compound & space group & system & method & remark & result & measured \\
\hline
rhombohedral AuZn & R-3m, no. 166 & - & AM05 & - & formation energy -0.14 eV/atom & AuZn (Pm-3m): formation enthalpy -46.1 kJ/mol (298 K) \\
AlCu & P4/mmm & on the lattice of CuNi & r2SCAN & - & density of states within about 0.2 eV of the Fermi level 0.300 states/eV per atom & - \\
rhombohedral Bi2ScFeO6 & R3, no. 146 & - & PBE & - & volume 13.6 Å³/atom & - \\
tetragonal TiCoGa5 & P4/mmm, no. 123 & uniaxial strain ε = +2% along [001] & PBE & - & lattice constant a 4.054 Å; lattice constant c 6.634 Å; density 6.935 g/cm³; mean distance to the nearest neighbour 2.546 Å; shortest distance from Ga to its first shell of neighbours 2.432 Å; longest distance from Ga to its first shell of neighbours 2.867 Å & - \\
spinel LiV2O4 & - & initial space group Fd-3m & PBE & - & formation energy -2.35 eV/atom & - \\
monoclinic Mn2Ge2Se3Te & Pm, no. 6 & uniaxial strain ε = -0.8% along [100] & rev-vdW-DF2 & - & volume 22.1 Å³/atom & - \\
tetragonal AgIn & P4/mmm, no. 123 & +1.2% biaxial strain parallel to (001) & PET-OMat-S (machine-learned potential) & - & energy relative to the unstrained cell 2.023 meV/atom; mean in-plane stress, positive in tension 1.145 GPa & - \\
monoclinic HfPtS4 & P2/m, no. 10 & -1.5% biaxial strain parallel to (100) & PBE+D3(BJ) & - & mean electron effective mass 0.42 m_e & - \\
tetragonal Ca4PBiO & I4mm, no. 107 & - & r2SCAN & - & mean electron effective mass 0.28 m_e & - \\
orthorhombic MgAg2 & Cmcm, no. 63 & under 4 GPa & WC & doubtful: it relaxed to a cell whose proportions differ from the given one's by over 8% & lowest optical phonon at the zone centre (negative if imaginary) 37.39 cm⁻¹ & - \\
tetragonal BaCaTi2O6 & P4mm, no. 99 & - & PBE & - & volume 13.0 Å³/atom & - \\
Sn2PtSSe5 & - & 2D slab, biaxially strained in plane by +3% & PBEsol & - & energy relative to the unstrained cell 18.41 meV/atom; mean in-plane stress, positive in tension 2.332 N/m & - \\